DFT results

HfMg2O4 (100) (C2/m, No. 12), 10.6-Å-thick slab by LDA => ionization potential 6.5 eV
Be2MgS3 (010) (Cc, No. 9), 5.5-Å-thick slab by PBEsol => ionization potential 5.9 eV
CsLaTe2 (R-3m), (11-20) surface, 9.4 Å film by PBEsol => ionization potential 4.3 eV
Bi2Ba4S (001) (C2/m, No. 12), 8.4-Å-thick slab by HISS+SOC => ionization potential 3.1 eV
ordered Hf0.25Zr0.75S2 (R-3m, No. 166), isolated sheet, 2-layer-thick film by rVV10 => ionization potential 6.5 eV
H2HgNCl (Pmma, No. 51), isolated sheet, 2-layer-thick film by r2SCAN+D3(BJ) => ionization potential 8.0 eV
MnCs2Cl6 (110) (Fm-3m, No. 225), 14.3-Å-thick slab by WC => ionization potential 6.5 eV
MgSbSe2I (010) (C2/m, No. 12), 4.0-Å-thick slab by r2SCAN => ionization potential 6.2 eV
MgLiH3 (11-20) (R-3, No. 148), 7.4-Å-thick slab by HSE06 => ionization potential 6.0 eV
Mg2Zn2Se3Te (Cm), (010) surface, 10.4 Å film by r2SCAN+D3(BJ) => ionization potential 6.0 eV
AlIn2As2Sb (100) (I-4m2, No. 119), 10.8-Å-thick slab by r2SCAN => ionization potential 4.9 eV
YCaSe2F (100) (P4/nmm, No. 129), 5.9-Å-thick slab by PBEsol (remark: doubtful: the cell's symmetry or starting geometry may have kept it from a lower structure) => ionization potential 4.8 eV